Calculated properties

compound; case; functional; remark; result
neutral Os atom interacting with a neutral Hg atom in vacuum; lowest-energy electronic solution found, vs. two non-interacting atoms; scalar-relativistic LDA; not checked against measurements; "energy relative to the separated atoms at R = 0.45 Å 7953.2 eV; energy relative to the separated atoms at R = 0.5 Å 5523.4 eV; energy relative to the separated atoms at R = 0.6 Å 2842.6 eV; energy relative to the separated atoms at R = 0.7 Å 1578.7 eV; energy relative to the separated atoms at R = 0.8 Å 914.8 eV; energy relative to the separated atoms at R = 0.9 Å 547.0 eV"
neutral Ta atom interacting with a neutral Pb atom in vacuum; lowest-energy electronic solution found, vs. two non-interacting atoms; scalar-relativistic MP2; "not checked against measurements; lacks spin-orbit coupling, which matters here; less sure, as one determinant describes the pair poorly"; energy relative to the separated atoms at R = 1.6 Å 26.70 eV